Computed values

1. BiSeI (space group C2/m, monoclinic): rev-vdW-DF2 hole mass (harmonic mean over directions) 0.693 m_e, shear modulus (Hill average) 8.85 GPa, Young's modulus (Hill average) 23.26 GPa, Poisson's ratio (Hill average) 0.314
2. CsInS2 (space group I-4m2, tetragonal): LMBJ (remark: doubtful) hole mass (harmonic mean over directions) 1.727 m_e